First-principles data

α-quartz GeO2 (space group P3121), Zn substituting for Ge, 1 in 9; DFT (PBEsol); net spin magnetization integrated over the cell 2 Bohr magnetons; maximum spin magnetic moment on a single atom 0.372 Bohr magnetons
Cu2MnSiS4 (space group I-42m, tetragonal), In atom occupying a Si lattice site, 1 of 5 replaced; PBEsol+U; net spin magnetization integrated over the cell 24 Bohr magnetons; maximum spin magnetic moment on a single atom 4.524 Bohr magnetons
InSiTe3 (space group P-31m, trigonal), Ru atom occupying an In lattice site, 1 of 6 replaced; DFT-LDA (remark: doubtful); net spin magnetization integrated over the cell 0.371 Bohr magnetons; maximum spin magnetic moment on a single atom 0.119 Bohr magnetons
2H-WSe2 (space group P63/mmc, hexagonal), Lu atom occupying a W lattice site, 1 of 8 replaced; DFT (PBEsol) (remark: doubtful); net spin magnetization integrated over the cell 0.051 Bohr magnetons; maximum spin magnetic moment on a single atom 0.011 Bohr magnetons